Calculations on the solute element W at the (111)-oriented free surface of cubic copper (space group Fm3̄m) ((557) vicinal, no reconstruction, ⟨110⟩/{100} steps, terrace width 12.4 Å, W terrace adatom, W–W separation 7.6 Å along the step direction) with r2SCAN+rVV10 on rescaled PBEsol geometries yield an atomic magnetic moment of tungsten of 2.7 μB.